Simulation summary

Li4SiO4 (Cmcm); MACE-MPA-0 (machine-learned potential); V/N 9 Å³ per atom